Computed values

[PET-OMAD-S (machine-learned potential)] ZnMg3O4 (space group P-6m2): mean lattice thermal conductivity at 300 K = 27.21 W/(m K), lattice thermal conductivity across the c axis at 300 K = 22.74 W/(m K), lattice thermal conductivity along the c axis at 300 K = 36.17 W/(m K), mean lattice thermal conductivity at 300 K with a single isotope of each element = 28.27 W/(m K)
[PET-OMat-S (machine-learned potential)] Bi2BaO6 (space group P-31m): mean lattice thermal conductivity at 300 K = 3.429 W/(m K), lattice thermal conductivity across the c axis at 300 K = 3.975 W/(m K), lattice thermal conductivity along the c axis at 300 K = 2.336 W/(m K), mean lattice thermal conductivity at 300 K with a single isotope of each element = 3.437 W/(m K)